{"compound": "Ba2PdLi3Ga4", "space_group": "P-4m2", "method": "HSE12s", "density of states N(E) averaged over approximately EF ± 0.2 eV [states/eV per atom]": 0.527}
{"compound": "cubic PmPo", "space_group": "Fm-3m", "method": "vdW-DF", "density of states N(E) averaged over approximately EF ± 0.2 eV [states/eV per atom]": 0.691, "average Fermi velocity [10⁵ m/s]": 7.031}
{"compound": "orthorhombic Ni3RuGe2Si2", "space_group": "Amm2", "system": "+2% axial strain in the [010] direction", "method": "r²SCAN", "density of states N(E) averaged over approximately EF ± 0.2 eV [states/eV per atom]": 0.176, "strain energy [meV per atom]": 1.358, "axial stress under uniaxial loading (tensile positive) [GPa]": 2.146}
{"compound": "Ru", "space_group": "Im-3m", "method": "GW (G0W0@PBE)", "density of states N(E) averaged over approximately EF ± 0.2 eV [states/eV per atom]": 2.008, "average Fermi velocity [10⁵ m/s]": 3.511}
{"compound": "Pd2NiSiGe2", "space_group": "P-4m2", "method": "LDA", "density of states N(E) averaged over approximately EF ± 0.2 eV [states/eV per atom]": 0.308}
{"compound": "tetragonal Pb6AgBa", "space_group": "P4/mmm", "method": "LDA", "density of states N(E) averaged over approximately EF ± 0.2 eV [states/eV per atom]": 0.375}
{"compound": "tetragonal Ag3Hf", "space_group": "P4/nmm", "method": "WC", "density of states N(E) averaged over approximately EF ± 0.2 eV [states/eV per atom]": 0.453}
{"compound": "tetragonal Bi2CuAgBa", "space_group": "P4/nmm", "system": "lattice fixed to that of BaAgCuSb2", "method": "HSE06", "density of states N(E) averaged over approximately EF ± 0.2 eV [states/eV per atom]": 0.284}